[DFT-PBEsol] Mn-Co-Ni-Al compound Mn8CoNi3Al4 (space group No. 215) (remark: doubtful): average DOS within approximately ±0.4 eV of the Fermi level = 0.839 states/eV per atom, spin polarisation in the vicinity of the Fermi level = -2.18 %, maximum spin magnetic moment on a single atom = 2.599 μB
[AM05] CuInSn (space group F-43m): average DOS within approximately ±0.4 eV of the Fermi level = 0.350 states/eV per atom
[r²SCAN+SOC] niobium nickel silicide (NbNi9Si2) (space group No. 123), Sb_Si, substituted fraction x = 1/8: average DOS within approximately ±0.4 eV of the Fermi level = 0.534 states/eV per atom
[DFT-r2SCAN] niobium tungsten selenide (NbW3Se8) (space group No. 44), Sb_W (site 1 of 2), substituted fraction x = 1/6: average DOS within approximately ±0.4 eV of the Fermi level = 0.205 states/eV per atom
[DFT-PBEsol] B8 AlAs, B_Al, substituted fraction x = 1/18: average DOS within approximately ±0.4 eV of the Fermi level = 0.235 states/eV per atom
[DFT-PBEsol] lanthanum palladium indium silicide (La2Pd3InSi4) (space group No. 115), Ag_Pd (5-fold site), substituted fraction x = 1/12: average DOS within approximately ±0.4 eV of the Fermi level = 0.331 states/eV per atom
[OFR2] Cu2Al3 (space group P-3m1), Rh substituting for Al (6-fold site), 1 in 18: average DOS within approximately ±0.4 eV of the Fermi level = 0.257 states/eV per atom
[r²SCAN+SOC] Ru-Ni-Ag-Al compound Ru2NiAgAl6 (space group No. 5): average DOS within approximately ±0.4 eV of the Fermi level = 0.183 states/eV per atom
[rVV10] U-Ga compound U3Ga5 (space group No. 65), Ge_Ga (site 2 of 3), doped with 20% germanium: average DOS within approximately ±0.4 eV of the Fermi level = 1.906 states/eV per atom
[DFT-HSE06] Pt-Sn compound Pt5Sn2 (space group No. 123), Bi_Sn (12-fold site), doped with 12.5% bismuth: average DOS within approximately ±0.4 eV of the Fermi level = 0.188 states/eV per atom
[DFT-HSE06] Sc3ZrGe2C2 (space group P3m1), Hf substituting for Zr, 1 in 4: average DOS within approximately ±0.4 eV of the Fermi level = 0.209 states/eV per atom
[optB86b-vdW] Mg2Pt6B (space group Fm-3m): average DOS within approximately ±0.4 eV of the Fermi level = 0.491 states/eV per atom
[DFT-PBEsol] Si7C3 (space group No. 8): average DOS within approximately ±0.4 eV of the Fermi level = 0.166 states/eV per atom
[r²SCAN+rVV10] yttrium iron germanide (Y3Fe2Ge7) (space group No. 10): average DOS within approximately ±0.4 eV of the Fermi level = 0.536 states/eV per atom
[HSE03] fluorite-type CoSi2 (space group Fm-3m), Ge substituting for Co, 1 in 8: average DOS within approximately ±0.4 eV of the Fermi level = 0.171 states/eV per atom
[DFT-PBEsol] CuAgPS4 (space group No. 82), V_Ag (q = 0), 35-atom supercell: average DOS within approximately ±0.4 eV of the Fermi level = 0.615 states/eV per atom
[DFT-HSE06] WRb2ClBr5 (space group No. 107), Se_Br (site 1 of 2), substituted fraction x = 1/20: average DOS within approximately ±0.4 eV of the Fermi level = 0.297 states/eV per atom
[DFT-HSE06] La2AsTe (space group No. 160), I_Te, substituted fraction x = 1/13: average DOS within approximately ±0.4 eV of the Fermi level = 0.446 states/eV per atom
[r²SCAN+SOC] Hf-Ag-Zn compound Hf2AgZn2 (space group No. 127): average DOS within approximately ±0.4 eV of the Fermi level = 0.563 states/eV per atom
[DFT-HSE06] TiAl3N4 (space group I4/mmm), neutral N vacancy (next to 5 Al and 1 Ti), 40-atom cell: average DOS within approximately ±0.4 eV of the Fermi level = 0.188 states/eV per atom
[DFT (LDA)] Ti6CrGa5 (space group Immm): average DOS within approximately ±0.4 eV of the Fermi level = 0.813 states/eV per atom
[MVS] Co5B2P (space group No. 69): average DOS within approximately ±0.4 eV of the Fermi level = 0.838 states/eV per atom, spin polarisation in the vicinity of the Fermi level = -61.18 %, maximum spin magnetic moment on a single atom = 1.315 μB
[DFT-PBEsol] Mg-La-Cu compound MgLa4Cu (space group No. 123), Au_Mg, doped with 25% gold: average DOS within approximately ±0.4 eV of the Fermi level = 1.171 states/eV per atom
[DFT (LDA)] Ir-Ga compound Ir7Ga (space group No. 225), Al_Ga, substituted fraction x = 1/4: average DOS within approximately ±0.4 eV of the Fermi level = 0.814 states/eV per atom
[DFT-HSE06] Ir-Pt-Al compound Ir3PtAl4 (space group No. 123), V_Ir (q = 0) (next to 8 Al, 5 Ir and 1 Pt), 32-atom supercell: average DOS within approximately ±0.4 eV of the Fermi level = 0.184 states/eV per atom
[DFT-PBEsol] CsCl-type InPd, Ti_In, doped with 12.5% titanium: average DOS within approximately ±0.4 eV of the Fermi level = 0.472 states/eV per atom
[DFT-r2SCAN] yttrium carbide (Y3C) (space group No. 71), Ca_Y (site 1 of 2), substituted fraction x = 1/27: average DOS within approximately ±0.4 eV of the Fermi level = 1.002 states/eV per atom
[DFT-r2SCAN] tantalum tungsten gallium boride (Ta2W4Ga5B3) (space group No. 5): average DOS within approximately ±0.4 eV of the Fermi level = 0.434 states/eV per atom
[DFT-HSE06] Fe-Co-Pt compound Fe2CoPt3 (space group No. 123): average DOS within approximately ±0.4 eV of the Fermi level = 0.411 states/eV per atom, spin polarisation in the vicinity of the Fermi level = -50.18 %, maximum spin magnetic moment on a single atom = 3.539 μB
[DFT-HSE06] Y-Au-Zn-Al compound Y2Au3Zn4Al (space group No. 115), Ni_Zn (site 3 of 3), substituted fraction x = 1/16: average DOS within approximately ±0.4 eV of the Fermi level = 0.408 states/eV per atom
[DFT-PBEsol] Mg-La-Sc-In compound MgLaScIn (space group No. 216), O_i (q = 0), 32-atom supercell: average DOS within approximately ±0.4 eV of the Fermi level = 0.739 states/eV per atom
[rev-vdW-DF2] Ca-Mg-Sc compound CaMg5Sc4 (space group No. 123), La_Sc (next to 8 Mg and 6 Sc), substituted fraction x = 1/16: average DOS within approximately ±0.4 eV of the Fermi level = 1.025 states/eV per atom